r2SCAN gives LaCuBN (P4/nmm) a resistivity–mean free path product along the worst axis of 17.2 ×10⁻¹⁶ Ω m².

r2SCAN predicts that BaYPt (P4/nmm) has a resistivity–mean free path product along the worst axis of 18.6 ×10⁻¹⁶ Ω m² and a current spin polarisation P of 2 %.

r2SCAN+rVV10 gives Ba₂NiAs₃ (Fmmm) a resistivity–mean free path product along the worst axis of 108 ×10⁻¹⁶ Ω m².

r2SCAN gives LaHgGe (C2/m) a resistivity–mean free path product along the worst axis of 34.9 ×10⁻¹⁶ Ω m².

r2SCAN gives NbNi₄Al₅ (P4/mmm) a resistivity–mean free path product along the worst axis of 19.9 ×10⁻¹⁶ Ω m².

r2SCAN predicts that Ba₂AgAl (P2₁/m) has a resistivity–mean free path product along the worst axis of 145 ×10⁻¹⁶ Ω m².

r2SCAN gives Pd4In3Ga (P4/mmm) a resistivity–mean free path product along the worst axis of 12.0 ×10⁻¹⁶ Ω m².

r2SCAN predicts that Hf₂Zn₂In (Cmmm) has a resistivity–mean free path product along the worst axis of 21.7 ×10⁻¹⁶ Ω m².

r2SCAN gives Ta3Rh (P4/mmm) a resistivity–mean free path product along the worst axis of 12.3 ×10⁻¹⁶ Ω m².

r2SCAN gives URhSn (P-62m) a resistivity–mean free path product along the worst axis of 62.0 ×10⁻¹⁶ Ω m².

r2SCAN gives Ag₅As (Cmmm) a resistivity–mean free path product along the worst axis of 16.5 ×10⁻¹⁶ Ω m².

r2SCAN predicts that Pt₂CuAg (R3m) has a resistivity–mean free path product along the worst axis of 16.6 ×10⁻¹⁶ Ω m².

r2SCAN gives VCo2B4 (Immm) a resistivity–mean free path product along the worst axis of 18.3 ×10⁻¹⁶ Ω m².

r2SCAN gives Zr₂MnPd₉ (P4/mmm) a resistivity–mean free path product along the worst axis of 40.1 ×10⁻¹⁶ Ω m² and a current spin polarisation P of 8 %.

r2SCAN predicts that DyRe2 (P63/mmc) has a resistivity–mean free path product along the worst axis of 15.0 ×10⁻¹⁶ Ω m².

r2SCAN predicts that Rh₂IrO₆ (Pnnm) has a resistivity–mean free path product along the worst axis of 51.5 ×10⁻¹⁶ Ω m².

r2SCAN predicts that V₂Ni₉Pd (P4/mmm) has a resistivity–mean free path product along the worst axis of 45.1 ×10⁻¹⁶ Ω m².

r2SCAN gives Zr3CuO (Cmcm) a resistivity–mean free path product along the worst axis of 29.6 ×10⁻¹⁶ Ω m².

r2SCAN+rVV10 gives CrGeTe₄ (Imma) a resistivity–mean free path product along the worst axis of 33.4 ×10⁻¹⁶ Ω m² and a current spin polarisation P of 16 %.

r2SCAN predicts that TiNiAu₂ (Pmmn) has a resistivity–mean free path product along the worst axis of 48.4 ×10⁻¹⁶ Ω m².

r2SCAN gives BiNbNiSe3 (P21/m) a resistivity–mean free path product along the worst axis of 54.0 ×10⁻¹⁶ Ω m².

r2SCAN+rVV10 predicts that NiAu2Bi4 (R-3m) has a resistivity–mean free path product along the worst axis of 12.3 ×10⁻¹⁶ Ω m².

r2SCAN gives RhIrAsO6 (P-31c) a resistivity–mean free path product along the worst axis of 57.3 ×10⁻¹⁶ Ω m² and a current spin polarisation P of -84 %.

r2SCAN gives Li₃Pd₃Al₂ (R3m) a resistivity–mean free path product along the worst axis of 12.0 ×10⁻¹⁶ Ω m².

r2SCAN predicts that ZrCuP (I4/mmm) has a resistivity–mean free path product along the worst axis of 23.0 ×10⁻¹⁶ Ω m².

r2SCAN predicts that La₆Zn₅In (Cmmm) has a resistivity–mean free path product along the worst axis of 18.9 ×10⁻¹⁶ Ω m².

r2SCAN gives RhCuAl₂ (Cmme) a resistivity–mean free path product along the worst axis of 93.9 ×10⁻¹⁶ Ω m².

r2SCAN predicts that La₂Co₅B₄ (C2/m) has a resistivity–mean free path product along the worst axis of 25.7 ×10⁻¹⁶ Ω m² and a current spin polarisation P of 18 %.

r2SCAN gives TaNb4In (C2/m) a resistivity–mean free path product along the worst axis of 19.4 ×10⁻¹⁶ Ω m².

r2SCAN gives La₄Pt₅Au₂ (P2/m) a resistivity–mean free path product along the worst axis of 27.8 ×10⁻¹⁶ Ω m².

r2SCAN predicts that Ta₁₀Ga₆B (P-31m) has a resistivity–mean free path product along the worst axis of 34.9 ×10⁻¹⁶ Ω m².

r2SCAN gives NiPd₅Cu₂ (Pbam) a resistivity–mean free path product along the worst axis of 14.6 ×10⁻¹⁶ Ω m² and a current spin polarisation P of 40 %.